monoclinic ordered Na₀.₅Li₁.₅BF₅ [C2/m], +0.5% isotropic strain within the (001) plane / WC / calculated energy band gap: 7.47 eV